- Pd5Al3 [Pbam]: DFT-r2SCAN λ_ep⟨(ħω)²⟩ with the r²SCAN functional 95 meV², logarithmic average phonon frequency ω_log in r2SCAN 13.8 meV
- zirconium(III) nitride [P63/mmc]: DFT-r2SCAN λ_ep⟨(ħω)²⟩ with the r²SCAN functional 288 meV², logarithmic average phonon frequency ω_log in r2SCAN 35.3 meV, J_d (clean limit) 0.00 MA/cm²